Computed values

crystal	space group	case	method	remark	average electron effective mass [m0]
Al3Ga2As3Sb2	I-4m2	-	r2SCAN	-	0.11
CoTeBr	R3m	-	HLE17	-	0.98
Sn3S5Se	P31m	atomically thin sheet, 1L	rVV10	-	0.38
LaInPo2	Amm2	-	r2SCAN	doubtful: the gap is so narrow that the bands may be inverted	0.13
Al2GaIn3N6	C2	-	r²SCAN+D3(BJ)	-	0.16
Cd2Ag4Si2SeSTe6	P1	-	r2SCAN	-	0.12
GeGaSbSe	P3m1	sheet, 1 layer	optB86b-vdW	-	0.15
WMoBi4O12	Cm	-	LDA	doubtful	4.03
Cu2SrBaO8	P1	-	LDA+U	-	2.32
K4CsH5	C2/m	-	PBEsol	-	0.56
Mn2PbCl6	P-31m	-	PBEsol	-	1.20
La4SeS3O4	Cm	-	r2SCAN	doubtful	0.54